Computed values

crystal; symmetry; case; functional; remark; result
ordered In₀.₅Ga₀.₅As; Amm2; V_Ga⁰ (site 2 of 2), 32-atom cell; DFT (PBE); -; theoretical energy of the lowest unoccupied state relative to the highest occupied state 0.000 eV
ordered Ga₀.₅Al₀.₅N; P3m1; C_N (site 5 of 6), 5.56% C; DFT (PBE); -; theoretical energy of the lowest unoccupied state relative to the highest occupied state 0.000 eV
SnSi₂Ge₃; P3m1; Mg_Sn (site 1 of 2), 1 in 8; r2SCAN meta-GGA; -; theoretical energy of the lowest unoccupied state relative to the highest occupied state 0.000 eV
ordered SnS₀.₅Se₀.₅; Pmn2₁; Al_Sn (next to 3 Se), 12.5% Al; DFT-LDA; -; theoretical energy of the lowest unoccupied state relative to the highest occupied state 0.000 eV
MoW₂S₆; -; Mo_S⁰ (next to 2 Mo and 1 W) in a sheet, 27-atom cell; PBEsol0; -; "theoretical energy of the lowest unoccupied state relative to the highest occupied state 2.179 eV; net μ_spin per cell 2 Bohr magnetons; highest spin magnetic moment among all atomic sites 1.665 Bohr magnetons"
nevskite (BiSe); P-3m1; neutral Bi vacancy (site 3 of 3), 36-atom cell; revPBE+D3(BJ); -; theoretical energy of the lowest unoccupied state relative to the highest occupied state 0.000 eV
ordered Si₀.₅Ge₀.₃₇₅Sn₀.₁₂₅; R3m; -; DFT (PBE); -; theoretical energy of the lowest unoccupied state relative to the highest occupied state 0.139 eV
MoWS₃Se; P3m1; V_W⁰ (site 1 of 2), 36-atom cell; HSEsol; doubtful: the moment doesn't fit the electron count, so bands are partly filled on this k-mesh; "theoretical energy of the lowest unoccupied state relative to the highest occupied state 0.000 eV; net μ_spin per cell 0.667 Bohr magnetons; highest spin magnetic moment among all atomic sites 0.107 Bohr magnetons"
Cd4SSeTe2; R3m; neutral S-on-Se antisite, 32-atom cell; PW91; -; theoretical energy of the lowest unoccupied state relative to the highest occupied state 0.065 eV
TiSi₆C₇; R3m; Al_Si (site 6 of 6), 16.7% Al; DFT (PBEsol); -; theoretical energy of the lowest unoccupied state relative to the highest occupied state 0.000 eV
InMo₃Se₃; P6₃/m; -; DFT-LDA; -; theoretical energy of the lowest unoccupied state relative to the highest occupied state 0.000 eV
Sn₃HfS₈; Cm; V_S⁰ (site 8 of 8), 24-atom cell; optB86b-vdW; -; theoretical energy of the lowest unoccupied state relative to the highest occupied state 0.000 eV
GeCrTe3; -; V substituting for Cr in a sheet, 16.7% V; HSE06 hybrid DFT; -; "theoretical energy of the lowest unoccupied state relative to the highest occupied state 1.070 eV; net μ_spin per cell 17 Bohr magnetons; highest spin magnetic moment among all atomic sites 3.430 Bohr magnetons"
NiO; R-3m; neutral F interstitial, 28-atom cell; DFT (PBEsol); -; theoretical energy of the lowest unoccupied state relative to the highest occupied state 0.088 eV
Al₅GaPAs₅; Pm; V_As⁰ (site 2 of 5), 24-atom cell; DFT-LDA; -; theoretical energy of the lowest unoccupied state relative to the highest occupied state 0.000 eV
NbTaO₅; Pmc2₁; N_O (next to 1 Nb and 2 Ta), 1 in 20; HSE06@PBE; -; "theoretical energy of the lowest unoccupied state relative to the highest occupied state 2.162 eV; net μ_spin per cell 1 Bohr magnetons; highest spin magnetic moment among all atomic sites 0.247 Bohr magnetons"
B1 PbSe; -; V_Se⁰, 32-atom cell; PW91; -; theoretical energy of the lowest unoccupied state relative to the highest occupied state 0.000 eV
InAuSe₂; -; V_Au⁰ in a sheet, 36-atom cell; DFT (PBE); -; theoretical energy of the lowest unoccupied state relative to the highest occupied state 0.000 eV
zinc-blende InSb; F-43m; Si substituting for In, 1 in 16; DFT (PBE); -; theoretical energy of the lowest unoccupied state relative to the highest occupied state 0.000 eV
IrCo3GeSi3; R3; Au substituting for Ir, 1 in 4; DFT (PBE); -; theoretical energy of the lowest unoccupied state relative to the highest occupied state 0.000 eV
W2Mo2SeS7; Cm; neutral S vacancy (site 4 of 7), 24-atom cell; GFN1-xTB (tight binding); -; theoretical energy of the lowest unoccupied state relative to the highest occupied state 0.088 eV
InAlBN3; Cm; Si substituting for N (site 1 of 6), 16.7% Si; revTPSS; -; theoretical energy of the lowest unoccupied state relative to the highest occupied state 0.000 eV
Cd₅S₂SeTe₂; Cm; Sᵢ⁰, 30-atom cell; DFT-LDA; -; theoretical energy of the lowest unoccupied state relative to the highest occupied state 0.125 eV
MoSeTe; P6̄m2; As_Se, under -0.75% of biaxial strain in the (0001) plane, 25% As; rev-vdW-DF2; -; theoretical energy of the lowest unoccupied state relative to the highest occupied state 0.000 eV
GaAlAsSb; P3m1; Sn substituting for Ga, 1 in 9; DFT (PBEsol); -; theoretical energy of the lowest unoccupied state relative to the highest occupied state 0.000 eV
In3GaP4; Cm; neutral In vacancy (site 1 of 3), 32-atom cell; HSE06 hybrid DFT; -; theoretical energy of the lowest unoccupied state relative to the highest occupied state 0.000 eV
Cd6Se5Te; P3m1; -; DFT (PBEsol); -; theoretical energy of the lowest unoccupied state relative to the highest occupied state 0.024 eV
WMoO6; P4/n; Ta substituting for Mo, 1 in 4; PW91; -; theoretical energy of the lowest unoccupied state relative to the highest occupied state 0.000 eV
ordered In₀.₄Ga₀.₆As; Cm; Ge_In (site 1 of 2), 25% Ge; DFT-LDA; -; theoretical energy of the lowest unoccupied state relative to the highest occupied state 0.000 eV
ordered Ge₀.₂Si₀.₈; Imma; V_Si⁰ (site 2 of 4), 30-atom cell; r2SCAN meta-GGA; -; theoretical energy of the lowest unoccupied state relative to the highest occupied state 0.000 eV
GaAgSbCl; R3m; Agᵢ⁰, 28-atom cell; DFT (PBE); -; "theoretical energy of the lowest unoccupied state relative to the highest occupied state 0.000 eV; theoretical largest energy gap near the Fermi level 0.277 eV"
ZnCdMgO₃; P3m1; V_O⁰ (next to 1 Mg and 3 Zn), 24-atom cell; PBE+U; -; theoretical energy of the lowest unoccupied state relative to the highest occupied state 0.143 eV